Simulation summary

In4AlN2As3 (R3m), (11-20) surface, 3.9 Å film / PBEsol / CBM depth below vacuum: 3.61 eV
hexagonal Zn2Mo3O8 (P6_3mc), vanadium substitutional on Zn (4-fold site), 1 out of 4 / r2SCAN (remark: doubtful: a label or description may not fit the structure that was computed) / energy of substitution: -1.21 eV
monoclinic Ni2GaP (P2_1/c) / PBEsol (remark: without LO-TO splitting) / ω_max(Γ): 414 cm-1
tetragonal MnCo5Ga4 (P4/mmm), (110) facet, 6.0 Å thin film / PBEsol / surface formation energy: 1.97 J m⁻²
orthorhombic InMnF3 (Ama2), (100) facet, 6.1 Å thin film / BEEF-vdW (remark: not the ground state) / CBM depth below vacuum: 3.13 eV
tetragonal Y4Ag (I4/mmm) / WC / DOS near EF (about ±0.2 eV): 1.512 states/eV per atom
rhombohedral RhCu5 (R32), (10-10) facet, 7.6 Å thin film / HSE06 (remark: doubtful: it includes the strain energy of another functional's geometry) / surface formation energy: 1.65 J m⁻²
γ-CuTi-type TiAg, (101) facet, 5.4 Å thin film / HISS / computed band gap: 0.00 eV
monoclinic RuPtO4 (P2_1/c), (010) facet, 4.5 Å thin film / LDA / WF: 6.48 eV
TaWMo2Se8 (Cm) / LDA / DOS near EF (about ±0.4 eV): 0.317 states/eV per atom
triclinic InSb2Se (P-1), (010) facet, 7.0 Å thin film / HSE06 / computed direct band gap: 1.554 eV
monoclinic SrPt2As2 (P2_1/c), (010) facet, 6.7 Å thin film / LDA (remark: doubtful: it includes the strain energy of another functional's geometry) / surface formation energy: 1.02 J m⁻²
monoclinic V6Ga2CN (C2/m) / SCAN (remark: doubtful: it includes the strain energy of another functional's geometry) / excess enthalpy over a mechanical mixture of Cmcm V3GaC and Cmcm V3GaN: -1.945 meV/atom
trigonal GaAlBP3 (P3m1), neutral point defect V(P) (site 1 of 6), 48 atoms per supercell, pure elements as reference / r2SCAN+D3(BJ)-ATM / defect formation energy: 3.61 eV
monoclinic Ta5W5Mo2 (C2/m), neutral point defect V(Ta) (next to 2 Mo, 2 Ta and 4 W), 36 atoms per supercell, pure elements as reference / PBEsol / defect formation energy: 4.16 eV
monoclinic Rb3Lu2ScPo6 (C2/m) / HSE06 / Debye characteristic temperature from elastic data: 150.5 K